DFT results

[HSE06 + spin-orbit coupling] tantalum nickel sulfide in Cmcm: m_h* in the heaviest direction = 14 m_0, hole DOS effective mass = 1.2 m_0, effective valence band density of states (300 K) = 3.2e+19 cm^-3
[HSE06 + spin-orbit coupling] AgTaS3 in Cmcm: m_h* in the heaviest direction = 0.99 m_0, hole DOS effective mass = 0.58 m_0, effective valence band density of states (300 K) = 1.1e+19 cm^-3
[HSE06 hybrid DFT] NiIrO4 in Cmmm: m_h* in the heaviest direction = 1.7 m_0, hole DOS effective mass = 1.2 m_0, effective valence band density of states (300 K) = 3.4e+19 cm^-3
[HSE06 hybrid DFT] SrRu2O8 in R-3: m_h* in the heaviest direction = 16 m_0, hole DOS effective mass = 11 m_0, effective valence band density of states (300 K) = 9.1e+20 cm^-3